DFT results

r2SCAN predicts that rhombohedral silver bismuth rhodium oxide (AgBi₂RhO₆) (R3) has a mean Ag Bader volume of 18.2 Å³, a mean Bi Bader volume of 16.5 Å³, a mean Rh Bader volume of 11.4 Å³ and a mean O Bader volume of 13.0 Å³.

r2SCAN gives monoclinic Ca-Mg-Zn compound CaMg₉Zn₃ (C2/m) a mean Bader effective charge QB of Ca of 1.29 e, a mean Bader effective charge QB of Mg of 0.99 e and a mean Bader effective charge QB of Zn of -3.26 e.

r2SCAN predicts that cubic Y-Ni-In compound Y₁₂Ni₆In (Im3̄) has a mean Y Bader volume of 20.2 Å³, a mean Ni Bader volume of 26.1 Å³ and a mean In Bader volume of 47.6 Å³.

r2SCAN predicts that tetragonal Ti-Ru-Rh compound Ti₅Ru₄Rh (P4/mmm) has a mean Bader effective charge QB of Ti of 1.45 e, a mean Bader effective charge QB of Ru of -1.45 e and a mean Bader effective charge QB of Rh of -1.43 e.

r2SCAN+rVV10 predicts that C16H36Ag2N8O8 (P-1) has an effective mass mn* for electrons 20° away from the a axis of 1.1 m₀, an electron effective mass at 17° from c* of 1.4 m₀ and an electron effective mass me* (20° off the b-axis) of 1.7 m₀.

r2SCAN predicts that Cr2Pt9Ga (P4/mmm) has a Ga 4p electron count per atom (filled states) of 2.2 and a gallium 4p band centre (filled states only, Fermi level at zero) of -5.02 eV.

r2SCAN+rVV10 predicts that tetragonal sodium radium tin sulfide (Na₂RaSnS₄) (I4̄2m) has a mean Bader effective charge QB of Na of 0.85 e, a mean Bader effective charge QB of Ra of 1.55 e, a mean Bader effective charge QB of Sn of 1.60 e and a mean Bader effective charge QB of S of -1.21 e.

r2SCAN predicts that Zr3Pt2In3 (P-62m) has an imaginary dielectric function ε2 (interband only) at 0.5 eV of 51, an imaginary dielectric function ε2 (interband only) at 0.75 eV of 40, an imaginary dielectric function ε2 (interband only) at 1 eV of 37, an imaginary dielectric function ε2 (interband only) at 1.25 eV of 43, an imaginary dielectric function ε2 (interband only) at 1.5 eV of 34 and an imaginary dielectric function ε2 (interband only) at 2 eV of 23.